As2Te2S (space group R-3m) was studied in an optimally tuned hybrid (PBE-based), where its tuned short-range Hartree–Fock exchange fraction equals 17.2 % and its WF spread Ω for the orbital used to tune the hybrid equals 4.76 Å². Hf2Mn (space group Fd-3m) was studied in r²SCAN, where its maximum atomic magnetic moment μ_max equals 3.02 Bohr magnetons, its magnetisation μ0M equals 0.00 T, its magnitude of the spin polarization at the Fermi level equals 0.00 % and its lowest energy among non-FM spin configurations, referenced to FM equals -119 meV per magnetic atom.